Formula; Symmetry; Case; Method; Lattice parameter along the a axis [angstrom]; c-axis lattice parameter [angstrom]; ρ [g/cm³]; Nearest-neighbor distance averaged over all atoms [angstrom]; Minimum first-shell distance around Y [angstrom]; Longest Y–neighbour distance in the first coordination sphere [angstrom]
Al2InYN4; I-4; +3% biaxial strain parallel to (001); r2SCAN; 4.992; 8.509; 4.914; 1.986; 2.267; 2.267